compound & symmetry & theory & remark & CBM effective mass [m_0] \\
\hline
ordered Mg₀.₂Hg₀.₈Se & I4̄ & HISS+SOC & - & 0.07 \\
potassium gold arsenide (K₂AuAs) & Cmcm & WC & - & 0.30 \\
ZnHg₃Se₂Te₂ & Cmm2 & DFT-HSE06 & - & 0.03 \\
Sb₂S₂Te & R3m & rev-vdW-DF2 & - & 0.40 \\
NaLiO2 & P63/mmc & DFT-r2SCAN & - & 0.59 \\
GaAsO4 & Cmmm & DFT-r2SCAN & - & 0.25 \\
SnZr₃SSe₇ & P3m1 & r2SCAN+rVV10 & - & 0.48 \\
InGaAl₂As₂Sb₂ & P2 & SCAN+rVV10 & doubtful & 0.14 \\
gallium scandium indium nitride (GaSc₃InN₅) & Imm2 & DFT-r2SCAN & doubtful & 0.84 \\
Rb₂ZnCl₂Br₂ & I4/mmm & DFT-r2SCAN & - & 0.49 \\
ZrSe₂I₂ & C2/m & vdW-DF2 & - & 1.09 \\
palladium gallium fluoride (PdGa₂F₆) & Fm3̄m & mBJ & - & 2.60 \\
GaNbO4 & P2/c & mBJ & doubtful & 1.35 \\
Mg₃Hf₃Ir₃In₂Ga & Imm2 & DFT-r2SCAN & doubtful & 1.06 \\
Sc4Al3GaO12 & P-1 & DFT-r2SCAN & - & 3.49 \\
Ge2AlTaO6 & Pmm2 & MS-PBEl & - & 0.40 \\
Ag₆AsPS₈ & Pm & DFT-r2SCAN & - & 0.24 \\
titanium platinum thallium antimonide (Ti₂Pt₂TlSb) & I4̄2d & DFT-r2SCAN & doubtful & 1.20 \\
indium aluminum oxide (InAlO₃) & R3c & DFT-r2SCAN & - & 0.31 \\
lead bismuth telluride (Pb₃Bi₂Te₆) & R3̄m & r2SCAN+rVV10 & - & 0.19 \\
barium bismuth selenide (Ba₃Bi₂Se₆) & R3̄m & mTASK & - & 0.53 \\
diindium pentatelluride(I) & - & rVV10 & - & 0.15 \\
RbKI₂O₆ & Pm & DFT-PBEsol & - & 0.44 \\
ScGa2AlN4 & Cmmm & DFT-r2SCAN & - & 0.22 \\